DFT results

With DFT (r2SCAN), we obtain for tetragonal intermetallic FeCo$_{5}$Ga$_{2}$ [I4/mmm, no. 139] a crystallographic density D$_{x}$ of 8.78 g/cm^3, an energy above the lowest-energy combination of other phases of 42 meV atom⁻¹, a cohesion energy of 4.38 eV atom⁻¹ and a N(E$_{F}$) of 0.37 per eV per atom.
With DFT (r2SCAN), we obtain for rhombohedral thallium barium oxide Tl$_{2}$BaO$_{2}$ [R$\bar{3}$m, no. 166] a magnetic moment per atom of 0.0 μ_B/atom.
Calculations on orthorhombic lanthanum gallium telluride La$_{3}$GaTe$_{2}$ [Fddd, no. 70] with r2SCAN+rVV10 yield a magnetic moment per atom of 0.0 μ_B/atom.
With DFT (r2SCAN), we obtain for orthorhombic zirconium aluminum nitride Zr$_{3}$AlN [Cmcm, no. 63] a V/N of 17 A^3/atom.
Calculations on tetragonal intermetallic CaPd$_{2}$Ag [I4/mmm, no. 139] with DFT (PBEsol) yield an E$_{f}$ of -0.4 eV atom⁻¹.
Calculations on cubic cesium rubidium yttrium chloride Cs$_{2}$RbYCl$_{6}$ [Fm$\bar{3}$m, no. 225] with DD-r2SCANH with spin-orbit coupling yield an excess of the smallest direct bandgap over the fundamental bandgap at the DD-r2SCANH level of 0.00 eV.
Calculations on monoclinic Zr$_{8}$C$_{3}$N$_{4}$ [C2/m, no. 12] with DFT (r2SCAN) yield a magnetic moment per atom of 0.0 μ_B/atom.
Calculations on K2CoO2 [P21/c] with r2SCAN+U yield a V/N of 19 A^3/atom.
With r2SCAN+U, we obtain for a neutral O vacancy in monoclinic nickel vanadium oxide NiVO$_{4}$ [C2/m, no. 12] a change in total supercell magnetisation on introducing a vacancy of 2 μB.
Calculations on orthorhombic La$_{5}$B$_{4}$N$_{9}$ [Pbcm, no. 57] with DFT (r2SCAN) yield a crystallographic density D$_{x}$ of 6.01 g/cm^3, an energy above the lowest-energy combination of other phases of 3 meV atom⁻¹ and a cohesion energy of 6.43 eV atom⁻¹. When La5B4N9 (orthorhombic) is measured, the density is 6 g/cm³ (single crystal, X-ray density).
Calculations on tetragonal BeCdSi$_{2}$As$_{4}$ [I$\bar{4}$, no. 82] with r2SCAN with spin-orbit coupling yield a r²SCAN linear spin-splitting constant α$_{CBM}$ of 0.04 eV Å, a r2SCAN Rashba fraction of the CBM spin texture of 0.00 % and a r2SCAN VBM valley splitting of 0.000 meV.
With DFT (r2SCAN), we obtain for half-Heusler TiRhSb a crystallographic density D$_{x}$ of 7.94 g/cm^3, an energy above the lowest-energy combination of other phases of -271 meV atom⁻¹ and a cohesion energy of 5.14 eV atom⁻¹.
With r2SCAN+rVV10, we obtain for orthorhombic MoAs$_{2}$O$_{6}$ [Aea2, no. 41] a crystallographic density D$_{x}$ of 4.50 g/cm^3, an energy above the lowest-energy combination of other phases of 32 meV atom⁻¹ and a cohesion energy of 4.84 eV atom⁻¹.
Calculations on orthorhombic potassium uranium oxide K$_{2}$U$_{7}$O$_{22}$ [Pbam, no. 55] with hybrid DFT (HSE06) yield a theoretical direct gap E$_{g}$^dir of 3.46 eV.
With band alignment (HSE06, as a correction to r2SCAN+rVV10), we obtain for the rock-salt burnt lime (100) surface (against: CdTe) a ΔE$_{c}$ relative to CdTe (HSE06, most stable surface) of 4.49 eV, a HSE06 valence band offset (hole barrier) from CdTe at the most stable surface of -0.75 eV and a HSE06 min(CBO, VBO) vs. CdTe of -0.75 eV.
Calculations on orthorhombic intermetallic MnCo$_{2}$In$_{8}$ [Cmmm, no. 65] with DFT (r2SCAN) yield a crystal elongation from the Wulff construction of 1.06, a degree of flatness of the equilibrium particle shape of 1.004, a relative area of the most exposed facet family in the Wulff construction of 21 %, a weighted surface energy of the Wulff shape of 0.84 J/m², a ΔE$_{f}$ (5 nm particle) of 0.138 eV atom⁻¹ and a degree of sphericity of the equilibrium crystal habit of 0.96.